At the PET-OMAD-S (machine-learned potential) level, Pd₂Pt₃Ba₈ (No. 12) shows a wavenumber of the lowest-lying optical phonon at the Brillouin zone centre (negative if imaginary) of 32.50 cm-1.
At the HSE06 level, Al at the Zn position (Al_Zn) (site 4 of 5) in Zn₇PtSr₂ (No. 21) (1 in every 21 substituted) shows a density of electronic states g(E) within roughly 0.4 eV on either side of the Fermi level of 0.384 states/eV per atom.
At the LDA+U level, W at the Re position (W_Re) in nickel(II) perrhenate (NiRe₂O₈) (No. 164) (1 in every 6 substituted) shows a cell spin magnetic moment of 7 μ_B and a highest spin moment of any atom of 1.768 μ_B.
According to PBEsol, LaPtGa3 (Fmm2) has a V/N of 19.8 Å³ per atom.
At the r2SCAN level, AlFeLa₂O₆ (No. 12) (remark: not the ground state) shows a highest spin moment of any atom of 4.042 μ_B.
According to r2SCAN, a neutral Ga-on-In antisite (Ga_In) (site 2 of 2) in ordered In₀.₄Ga₀.₆N (No. 8) (supercell size: 30 atoms, reference: pure elements) has an E_f of -1.45 eV.
According to PET-OMat-S (machine-learned potential), CoRu₄ (No. 166) has an elastic stiffness c44 of 130.9 GPa, a polycrystalline Poisson's ratio ν (Hill average) of 0.254, a longitudinal sound velocity v_l (polycrystalline) of 6.274 km/s, a transverse wave speed c_T in a polycrystalline solid of 3.603 km/s and a Θ_D (elastic) of 502.8 K.
At the r2SCAN level, a (001) slab of Al₂CoY (ca. 14 Å thick, outermost aluminum exchanged for gallium) shows a density of electronic states g(E) within roughly 0.2 eV on either side of the Fermi level of 0.611 states/eV per atom.
At the r2SCAN level, the (100) NiCaGe surface (No. 129) (6.2 Å thin film) shows a work function of 3.15 eV.
At the PBEsol level, a neutral Nb vacancy (next to 1 C and 5 N) in TiNbCN (P4mm) (32-atom cell) shows a density of electronic states g(E) within roughly 0.4 eV on either side of the Fermi level of 0.349 states/eV per atom.
According to PBEsol, the (010) Sn₂AgNi₃Sb surface (No. 8) (10.3 Å thin film) has a density of electronic states g(E) within roughly 0.2 eV on either side of the Fermi level of 0.631 states/eV per atom.
At the r²SCAN+SOC level, Zn substituting for In (9-fold site) in Ni2AgIn (P-6m2) (1 in 9) shows a density of electronic states g(E) within roughly 0.4 eV on either side of the Fermi level of 0.936 states/eV per atom.
According to SevenNet-l3i5 (machine-learned potential), the (001) ordered Ge₀.₅Si₀.₅O₂ surface (No. 113) (11.2 Å thin film) has a surface energy of 2.27 J m-2.
At the r2SCAN level, the (001) InPt₃Rh surface (No. 63) (3.9 Å thin film) shows a theoretical band gap of 0.00 eV.
At the MACE-MPA-0 (machine-learned potential) level, the (010) CoRu₂Mn₃As₃ surface (No. 38) (16.5 Å thin film) shows a surface energy of 1.29 J m-2.
According to HSE06, a 2D form of scandium oxyiodide (ScOI) has an EA of 3.25 eV.